tetragonal Y₂RuNi in P4/mmm, Ta_Y center, 1/16 substitution by DFT (r2SCAN) => N(E) within ~0.4 eV of EF 0.489 states/eV per atom